Computed values

We ran HSE06 hybrid DFT on C on As's site in ZnGa2SiAs4 (space group I-42m) and found that its acceptor ionization energy (0/-) is 0.02 eV and its (0/-) acceptor level below the conduction band is 1.66 eV.